First-principles data

In2GeTe in I-42d, tetragonal / PBEsol / atomic volume 32.3 Å³ per atom